antiperovskite Ca3SnO in Pm-3m; optB88-vdW; VRH shear modulus G: 49.31 GPa; E_Hill: 115.6 GPa; stiffness matrix element C11: 117.3 GPa; stiffness matrix element C12: 29.50 GPa; stiffness matrix element C44: 53.27 GPa; Hill-averaged Poisson ratio: 0.172